crystal  system  functional  remark  result
In2S3 (indium sulphide)  sheet, bilayer, one layer rotated by 180°, S directly above S  PET-OMAD-S+D3(BJ) (machine-learned potential)  -  bilayer binding energy 0.320 J/m2
InGaSeTe  sheet  rev-vdW-DF2  doubtful  electron affinity 4.64 eV